Calculated properties

perovskite SrZrO3 with 1 Sc for Zr and 1 F for O in 8 formula units, lowest arrangement found, stress-free, space group P1; r2SCAN+rVV10 (remark: not checked against measurements); largest oxygen shift from the ideal position: 0.50 Å; largest fluorine shift from the ideal position: 0.48 Å